First-principles data

beta-Zn2V2O7 (C2/m) was studied in DFT-PBEsol (remark: doubtful: it relaxed to a cell whose proportions differ from the given one's by over 8%), where its mean electron mass equals 1.33 electron masses.